When GaAl2B2As5 (R3m) is calculated with TPSS, the hole mass (harmonic mean over directions) is 0.212 m_e.